First-principles data

Formula  Symmetry  Case  Functional  Remark  Result
the reaction Ru(dmpd)2* → Ru(CH3C(CH)CHC(CH2)CH3)(dmpd)* + H* on Ru(0001) precovered with 5.0 H per nm²  -  1.59 nm² cell, dmpd: 2,4-dimethylpentadienyl  rev-vdW-DF2  the search may have missed a lower arrangement of the layer  C–H distance in the transition state, breaking bond 1.56 angstrom; rigid-slab imaginary frequency at the first-order saddle point, given as a positive number 734 cm-1; Q_ads^TS (Bader, net) -0.17 e; change in forward activation energy on including zero-point energy -0.15 eV
bare Al(111) substrate  -  ordered monolayer of the carboxylic acid C13H10O2 (R-COOH → RCOO* + ½ H2, R = biphenyl-4-yl), areal density 4.15 nm⁻², 2-molecule supercell  optB88-vdW on rev-vdW-DF2 geometries  not checked against measurements; a thicker slab binds a little more weakly  energy change per molecule on reaction of the gas with the uncoated surface (negative if energy is released) -2.84 eV
In on Hf's site near the interface of amorphous HfO2 on amorphous InGaZnO4  -  5.7 Å into the amorphous HfO2 from interface 1, at a site bonded to 7 O  HISS  one site in one model; involves a charge at which the stack's own anions bond to each other; not converged with the cell's size; the same calculation in HSE06 missed its lab check  E(+1/-1) − E_V, with E_V of amorphous InGaZnO4 2.31 eV
amorphous In2O3  -  O atom (of a hydroxyl; neighbours In at 2.14 Å (which has 5 O), In at 2.27 Å (6 O), In at 2.42 Å (6 O); H at 1.015 Å; 1.02 Å from the defect) at interstitial H (charge +1; as a hydroxyl; nearest metals In at 2.5 Å, In at 2.6 Å, In at 2.7 Å, In at 2.8 Å and In at 2.9 Å)  LAK with a full core hole on r2SCAN geometries  such values missed their lab check; a learned potential made the glass  O K-edge absorption onset shift relative to the same atom without the defect 1.97 eV; shift of the intensity-weighted mean energy of the O K-edge absorption vs. the same atom with the defect absent 1.28 eV
MoF5* → MoF4* + F* on Mo(110) precovered with 10.7 Si/nm²  -  1.12 nm² surface supercell  optB88-vdW//rev-vdW-DF2  the same calculation in rev-vdW-DF2 missed its lab check on clean surfaces' barriers; a ligand has nearly left the adsorbed molecule  activation energy from the adsorbed reactant 0.04 eV
protonolysis reaction Ta(CH3)3Cl2(g) + HBr(g) → Ta(CH3)2BrCl2(g) + CH4(g)  -  -  transition-state theory with Eckart tunneling on PBE0-D3(BJ)//ωB97X-D3(BJ)  the same calculation in ωB97M-V missed its lab check on rates  log10 rate constant (cm3 molecule-1 s-1, 100 °C, high-P limit) -16.7; log10 rate constant (cm3 molecule-1 s-1, 200 °C, high-P limit) -16.0; log10 rate constant (cm3 molecule-1 s-1, 300 °C, high-P limit) -15.5; log10 rate constant (cm3 molecule-1 s-1, 400 °C, high-P limit) -15.1
bare α-Al2O3(1-102)  -  etch step CF3I(g) → CF3 (on 1 Al and 1 O) + I (on 2 Al) (CF3I breaking its C-I bond), 1.22 nm² cell  r2SCAN+rVV10  -  vibrational zero-point correction to ΔE‡ with respect to the pre-reaction adsorption complex -0.05 eV; change in zero-point energy from the separated reactants to the transition state -0.03 eV; change in zero-point energy upon adsorption, before reaction 0.02 eV; vibrational zero-point correction to the product energy with respect to the infinitely separated reactants 0.03 eV
wurtzite Al0.75Sc0.25N with Zn on 8.33% of the cation sites and Hf on 8.33% of the cation sites  -  stress-free, one quasi-random Al28Sc12Hf4Zn4N48 cell, lowest unconstrained path found for polarization reversal in 48 formula units  HSE06 on r2SCAN+rVV10 geometries  not checked against measurements  polarization switching barrier 58.5 meV per formula unit
reaction SiH3CH3* → CH3* + SiH3* on Ni/Si-terminated NiSi(111) precovered with 1.9 dmap per nm²  -  1.54 nm² cell, dmap: 1-dimethylamino-2-propoxide  harmonic transition-state theory on r2SCAN+rVV10//rev-vdW-DF2  the same calculation in rev-vdW-DF2 missed its lab check on clean surfaces' barriers; an adsorbed state may be short-lived; the layer has a lower arrangement that the search missed; a lower path, on which other bonds change too, may exist  lg(k_fwd/s⁻¹) at 200 °C -5.1; lg(k_fwd/s⁻¹) at 300 °C -2.2; lg(k_fwd/s⁻¹) at 400 °C -0.2
otherwise H-covered Ge(001) with a (2×1) reconstruction  -  reaction F* + H* → HF(g) (recombinative desorption) at the two atoms of one dimer (Ge-F and Ge-H), surface cell area 2.56 nm²  r2SCAN+rVV10  not checked against measurements  overall reaction energy, products separated 1.80 eV; ΔE_rxn (adsorbed products, before desorption) 1.49 eV; energy cost of desorbing the gaseous product from the surface 0.31 eV
gallium nitride (GaN)  -  complex formed by gallium-site cadmium and nitrogen-site fluorine (CdGa–FN), charge +1, Cs symmetry, atom: the defect's F, with 3 Ga and 1 Cd as neighbours  DFT-r2SCAN  -  on-site force constant along the stiffest axis (all other atoms fixed) 5.74 eV/Å²; self-force constant along the middle principal axis with the rest of the lattice frozen 5.32 eV/Å²; on-site IFC (softest axis, other atoms fixed) 4.45 eV/Å²
Ru(EtCp)2 adsorbed on Al/Ru-terminated RuAl(110)  -  -  RPBE//rev-vdW-DF2  the same calculation in rev-vdW-DF2 missed its lab check  adsorbate binding energy (negative = attractive) 0.49 eV; formation energy (reference species: Ru(s), CH4(g), H2(g)) 16.48 eV
rutile tin dioxide  -  complex formed by oxygen-site nitrogen and oxygen-site nitrogen (NO–NO), charge -1, Cs but nearly C2h symmetry, atom: the defect's N with the shorter distance to its nearest Sn, with 3 Sn as neighbours  DFT-r2SCAN  -  on-site force constant along the stiffest axis (all other atoms fixed) 32.4 eV/Å²; self-force constant along the middle principal axis with the rest of the lattice frozen 21.2 eV/Å²; on-site IFC (softest axis, other atoms fixed) 4.11 eV/Å²
a-HfO2 (6.7 OH/nm²) with 6.7 HCl/nm² adsorbed  -  removal of one surface atom as H2O(g), surface unit cell of 1.20 nm²  RPBE//r2SCAN+rVV10  not checked against measurements; a rebuilt layer, which a real surface needn't reach; an upper bound; one patch of a glass that a learned potential made  energy cost of removal at the easiest site found, with any ligands abstracted from the surface 0.45 eV
zinc oxide (ZnO)  -  complex formed by zinc-site copper and zinc-site lithium (CuZn–LiZn), charge 0, spin 1, about Cs symmetry, nucleus: Zn with 4 O at 1.96 to 1.97 Å, 3.21 Å from the atom with the most spin, mean of 2 alike  DFT-HSE06  -  ⁶⁷Zn quadrupolar coupling constant C_Q 4.81 MHz; quadrupole asymmetry parameter 0.49; net unpaired spin inside the atomic Voronoi polyhedron 0.003 electrons; atomic s spin population ρ_s (PAW sphere) -0.002 electrons; p-projected spin magnetization within the atom's PAW sphere -0.001 electrons; d-orbital spin population in the atom's PAW sphere 0.007 electrons
Ta5N6  P63/mcm  F migration by the interstitial mechanism, at the highest saddle for diffusion in three dimensions, F next to 2 Ta and 4 N, host Ta displaced off the lattice sites  DFT-r2SCAN  the real crystal is probably full of vacancies, unlike this ideal one; rough, from a coarse k-mesh  defect relaxation volume 16.5 Å3